{"formula": "TiO₂(110) (P4₂/mnm)/HfS₃(001) junction", "xc": "r2SCAN+rVV10", "work per unit area to separate the interface into two free surfaces [J/m2]": 0.259, "shortest interatomic distance across the interface [Å]": 2.90, "interface dipole potential [eV]": -0.108}